DFT results

Compound  Space group  Method  Theoretical band gap [eV]
lithium nickel hydride Li2NiH5  Cmcm  r2SCAN  0.08